Calculated properties

DFT-PBEsol predicts that TiOsSi [Ima2] (r²SCAN meta-GGA geometry, axes labelled b, a, c from longest to shortest) has an areal ballistic conductance for transport normal to the (001) plane of 0.146 ×10¹⁵ S/m², an areal ballistic conductance for transport normal to the (100) plane of 0.289 ×10¹⁵ S/m², an areal ballistic conductance for transport normal to the (010) plane of 0.135 ×10¹⁵ S/m², an areal ballistic conductance for transport normal to the (110) plane of 0.268 ×10¹⁵ S/m², an areal ballistic conductance for transport normal to the (101) plane of 0.230 ×10¹⁵ S/m² and an areal ballistic conductance for transport normal to the (011) plane of 0.153 ×10¹⁵ S/m².
LAK predicts that Hf$_5$NiSb$_3$ [P6$_3$/mcm] (structure optimized with r2SCAN) has an areal ballistic conductance for transport normal to the (0001) plane of 0.577 ×10¹⁵ S/m², an areal ballistic conductance for transport normal to the (10$\bar{1}$0) plane of 0.274 ×10¹⁵ S/m², an areal ballistic conductance for transport normal to the (11$\bar{2}$0) plane of 0.275 ×10¹⁵ S/m² and an areal ballistic conductance for transport normal to the (10$\bar{1}$1) plane of 0.488 ×10¹⁵ S/m².
DFT-PBEsol gives HfIr3 [Pm-3m] (r2SCAN structure) an areal ballistic conductance for transport normal to the (001) plane of 0.961 ×10¹⁵ S/m², an areal ballistic conductance for transport normal to the (110) plane of 0.933 ×10¹⁵ S/m² and an areal ballistic conductance for transport normal to the (111) plane of 0.941 ×10¹⁵ S/m².
r2SCAN with spin–orbit coupling predicts that ZrNi$_2$Al$_5$ [I4/mmm] (remark: not checked against measurements) has an areal ballistic conductance for transport normal to the (001) plane of 0.299 ×10¹⁵ S/m², an areal ballistic conductance for transport normal to the (100) plane of 0.513 ×10¹⁵ S/m², an areal ballistic conductance for transport normal to the (110) plane of 0.520 ×10¹⁵ S/m², an areal ballistic conductance for transport normal to the (101) plane of 0.500 ×10¹⁵ S/m², an areal ballistic conductance for transport normal to the (111) plane of 0.513 ×10¹⁵ S/m² and a mean ballistic G/A, averaged over all planes of 0.447 ×10¹⁵ S/m².
DFT-HSE06 gives TiCuSi [Pnma] (r2SCAN structure, axes b < a < c) an areal ballistic conductance for transport normal to the (001) plane of 0.332 ×10¹⁵ S/m², an areal ballistic conductance for transport normal to the (100) plane of 0.459 ×10¹⁵ S/m², an areal ballistic conductance for transport normal to the (010) plane of 0.361 ×10¹⁵ S/m², an areal ballistic conductance for transport normal to the (110) plane of 0.380 ×10¹⁵ S/m², an areal ballistic conductance for transport normal to the (101) plane of 0.430 ×10¹⁵ S/m² and an areal ballistic conductance for transport normal to the (011) plane of 0.356 ×10¹⁵ S/m².
LAK predicts that B1 lanthanum monosulfide (structure optimized with r2SCAN) (remark: without dispersion, so weakly bound layers or chains may lie too far apart) has an areal ballistic conductance for transport normal to the (001) plane of 0.642 ×10¹⁵ S/m², an areal ballistic conductance for transport normal to the (110) plane of 0.662 ×10¹⁵ S/m² and an areal ballistic conductance for transport normal to the (111) plane of 0.671 ×10¹⁵ S/m².
LAK predicts that Na$_3$B$_{20}$ [Cmmm] (r²SCAN meta-GGA geometry, axes labelled b, a, c from longest to shortest) has an areal ballistic conductance for transport normal to the (111) plane of 0.229 ×10¹⁵ S/m².
DFT-HSE06 predicts that LuPtGa [Pnma] (r2SCAN structure, axes b < a < c) has an areal ballistic conductance for transport normal to the (111) plane of 0.532 ×10¹⁵ S/m².
DFT-HSE06 gives barium monosilicide [Cmcm] (r²SCAN meta-GGA geometry, axes labelled b, a, c from longest to shortest) an areal ballistic conductance for transport normal to the (001) plane of 0.123 ×10¹⁵ S/m², an areal ballistic conductance for transport normal to the (100) plane of 0.0676 ×10¹⁵ S/m², an areal ballistic conductance for transport normal to the (010) plane of 0.0477 ×10¹⁵ S/m², an areal ballistic conductance for transport normal to the (110) plane of 0.0695 ×10¹⁵ S/m², an areal ballistic conductance for transport normal to the (101) plane of 0.106 ×10¹⁵ S/m² and an areal ballistic conductance for transport normal to the (011) plane of 0.118 ×10¹⁵ S/m².
r2SCAN with spin–orbit coupling gives NbPtGe [Pnma] (at the r2SCAN equilibrium geometry, lattice constants ordered b < a < c) an areal ballistic conductance for transport normal to the (001) plane of 0.354 ×10¹⁵ S/m², an areal ballistic conductance for transport normal to the (100) plane of 0.321 ×10¹⁵ S/m², an areal ballistic conductance for transport normal to the (010) plane of 0.315 ×10¹⁵ S/m², an areal ballistic conductance for transport normal to the (110) plane of 0.311 ×10¹⁵ S/m², an areal ballistic conductance for transport normal to the (101) plane of 0.337 ×10¹⁵ S/m² and an areal ballistic conductance for transport normal to the (011) plane of 0.317 ×10¹⁵ S/m².
r2SCAN with spin–orbit coupling predicts that Sr$_2$Bi$_3$ [Pnna] (crystal structure from r²SCAN, lattice constants ordered c < b < a) (remark: without dispersion, so weakly bound layers or chains may lie too far apart) has an areal ballistic conductance for transport normal to the (001) plane of 0.191 ×10¹⁵ S/m², an areal ballistic conductance for transport normal to the (100) plane of 0.0634 ×10¹⁵ S/m², an areal ballistic conductance for transport normal to the (010) plane of 0.196 ×10¹⁵ S/m², an areal ballistic conductance for transport normal to the (110) plane of 0.183 ×10¹⁵ S/m², an areal ballistic conductance for transport normal to the (101) plane of 0.180 ×10¹⁵ S/m² and an areal ballistic conductance for transport normal to the (011) plane of 0.174 ×10¹⁵ S/m².
DFT-HSE06 predicts that Ca$_3$Au$_4$ [R$\bar{3}$] (structure optimized with r2SCAN) has an areal ballistic conductance for transport normal to the (0001) plane of 0.331 ×10¹⁵ S/m², an areal ballistic conductance for transport normal to the (10$\bar{1}$0) plane of 0.308 ×10¹⁵ S/m², an areal ballistic conductance for transport normal to the (11$\bar{2}$0) plane of 0.307 ×10¹⁵ S/m² and an areal ballistic conductance for transport normal to the (10$\bar{1}$1) plane of 0.331 ×10¹⁵ S/m².
LAK gives La$_3$Os [Pnma] (r²SCAN meta-GGA geometry, axes labelled b, a, c from longest to shortest) an areal ballistic conductance for transport normal to the (111) plane of 0.209 ×10¹⁵ S/m².
DFT-r2SCAN gives CrB-type niobium monoboride (r²SCAN meta-GGA geometry, axes labelled b, a, c from longest to shortest) an areal ballistic conductance for transport normal to the (001) plane of 0.573 ×10¹⁵ S/m², an areal ballistic conductance for transport normal to the (100) plane of 0.450 ×10¹⁵ S/m², an areal ballistic conductance for transport normal to the (010) plane of 0.561 ×10¹⁵ S/m², an areal ballistic conductance for transport normal to the (110) plane of 0.465 ×10¹⁵ S/m², an areal ballistic conductance for transport normal to the (101) plane of 0.501 ×10¹⁵ S/m² and an areal ballistic conductance for transport normal to the (011) plane of 0.573 ×10¹⁵ S/m².
r2SCAN with spin–orbit coupling predicts that YPt2B [P6222] (r2SCAN structure) has an areal ballistic conductance for transport normal to the (0001) plane of 0.112 ×10¹⁵ S/m², an areal ballistic conductance for transport normal to the (10$\bar{1}$0) plane of 0.0847 ×10¹⁵ S/m², an areal ballistic conductance for transport normal to the (11$\bar{2}$0) plane of 0.0845 ×10¹⁵ S/m² and an areal ballistic conductance for transport normal to the (10$\bar{1}$1) plane of 0.0963 ×10¹⁵ S/m².
TASK predicts that D022 Al3Ta [I4/mmm] (D022 structure) (remark: not checked against measurements) has an areal ballistic conductance for transport normal to the (001) plane of 0.120 ×10¹⁵ S/m², an areal ballistic conductance for transport normal to the (100) plane of 0.111 ×10¹⁵ S/m², an areal ballistic conductance for transport normal to the (110) plane of 0.108 ×10¹⁵ S/m², an areal ballistic conductance for transport normal to the (101) plane of 0.117 ×10¹⁵ S/m², an areal ballistic conductance for transport normal to the (111) plane of 0.113 ×10¹⁵ S/m² and a mean ballistic G/A, averaged over all planes of 0.118 ×10¹⁵ S/m².